First-principles data

bare Ru(0001), intact adsorbed NMe3, coverage 0.99 per nm² | r2SCAN on r2SCAN+rVV10 geometries | work function with the adsorbate: 3.86 eV
clean Cu(111), reacted SiCl2 (split into ClSi (on Cu) and Cl (on Cu)), coverage 1.14 per nm² | r2SCAN on r2SCAN+rVV10 geometries (remark: other products may be lower) | work function with the adsorbate: 4.99 eV
bare, unpassivated (001) surface of the C54 polymorph of TiSi$_{2}$, adsorbed atomic H, coverage 0.64 per nm² | r2SCAN on r2SCAN+rVV10 geometries (remark: the thin slab distorts; the surface is metastable, as it has a lower form) | work function with the adsorbate: 3.79 eV
pristine RuAl(110), reacted HF (split into F (on Al and Ru) and H (on Ru)), coverage 1.00 per nm² | r2SCAN on r2SCAN+rVV10 geometries (remark: other products may be lower) | work function with the adsorbate: 4.89 eV
(2×2) phase of fcc-site O on Ir(111) at 1/4 ML coverage, intact adsorbed Mo(CO)6, coverage 0.98 per nm² | r2SCAN on r2SCAN+rVV10 geometries (remark: partly dissociated, with a bond stretched by over 18%; at best metastable, as a reacted form is lower; a bond of the surface opens) | work function with the adsorbate: 5.21 eV
bare NiSi(010), in the setting Pnma, whose b is the shortest axis, reacted HF (split into F (on Si) and H (on Si)), coverage 0.89 per nm² | r2SCAN on r2SCAN+rVV10 geometries (remark: the thin slab distorts; the surface is metastable, as it has a lower form; other products may be lower) | work function with the adsorbate: 4.95 eV
clean Co(0001), intact adsorbed benzene, coverage 1.19 per nm² | r2SCAN on r2SCAN+rVV10 geometries | work function with the adsorbate: 3.72 eV
bare W(110), adsorbed atomic O, coverage 0.88 per nm² | r2SCAN on r2SCAN+rVV10 geometries | work function with the adsorbate: 4.87 eV
(110) surface of molybdenum with a 2×1 superstructure of oxygen in threefold hollows at half-monolayer coverage, intact adsorbed HfI4, coverage 0.89 per nm² | r2SCAN on r2SCAN+rVV10 geometries | work function with the adsorbate: 5.09 eV
bare Rh(111), intact adsorbed H2O, coverage 1.01 per nm² | r2SCAN on r2SCAN+rVV10 geometries | work function with the adsorbate: 4.63 eV
pristine TiN(100), intact adsorbed tricarbonyl(1,3-cyclohexadiene)ruthenium, coverage 0.86 per nm² | r2SCAN on r2SCAN+rVV10 geometries | work function with the adsorbate: 3.05 eV
clean Al(111), intact adsorbed CO, coverage 0.91 per nm² | r2SCAN on r2SCAN+rVV10 geometries | work function with the adsorbate: 4.19 eV